When ScZrZn (Cmcm, orthorhombic) is calculated with r2SCAN, the magnetization M is 0.00 Bohr magnetons per atom. We ran r²SCAN+U on RbBe2VF8 (R-3, rhombohedral) and found that its magnetization M is 0.17 Bohr magnetons per atom. We ran r2SCAN on Ba6RhPt2Au (R3) and found that its magnetization M is 0.03 Bohr magnetons per atom. When Ba2CaBiO6 (Fm-3m, cubic) is calculated with r2SCAN, the magnetization M is 0.10 Bohr magnetons per atom.